Calculated properties

crystal, space group, system, theory, remark, isotropic ⁶⁹Ga hyperfine coupling a [MHz], axial ⁶⁹Ga hyperfine coupling b (A∥ = a + 2b) [MHz]
GaN, -, "iron-scandium pair (Fe_{Ga}–Sc_{Ga}), charge 0, spin 5/2, about C1 symmetry, nucleus: Ga with 4 N at 1.94 to 1.95 Å, 3.21 Å from the atom with the most spin", DD-PBE0 on HSE06 geometries, the isotropic part lacks core polarization, 7.45, 1.06
beta-Ga2O3, C2/m, "Ta on Ga's site, charge +1, spin 1/2, on the Ga site with 6 O at a mean 2.00 Å, about Cs symmetry, nucleus: Ga with 4 O at 1.83 to 1.85 Å, 3.34 Å from the atom with the most spin, mean of 2 alike", PBEsol on HSE06 geometries, "sensitive to the k-mesh; rough, as it's sensitive to the k-mesh; the isotropic part lacks core polarization", 7.41, 1.22
GaAs, -, "tellurium-vacancy pair (Te_{As}–V_{Ga}), charge 0, spin 1, about C3v symmetry, nucleus: Ga with 4 As at 2.45 to 2.46 Å, 4.85 Å from the atom with the most spin, mean of 3 alike", DD-PBE0 on HSE06 geometries, the ground state is unsure; probably depends on the cell's size; the isotropic part lacks core polarization, -6.26, 0.20
GaP, -, "magnesium-oxygen pair (Mg_{Ga}–O_{P}), charge -1, spin 1/2, about Cs symmetry, nucleus: Ga with 4 P at 2.35 to 2.36 Å, 3.87 Å from the atom with the most spin, mean of 2 alike", r2SCAN on HSE06 geometries, the isotropic part lacks core polarization; in a test radical the isotropic part was over 25% off the all-electron value, 141, 6.48